At the r2SCAN level, Y$_{4}$TaN$_{5}$ (310) in #87 shows an E$_{vac}$ − E$_{F}$ of 1.61 eV.
According to r2SCAN, the (10-14) surface of Co4PtGa5 in R-3m has an E$_{vac}$ − E$_{F}$ of 4.67 eV.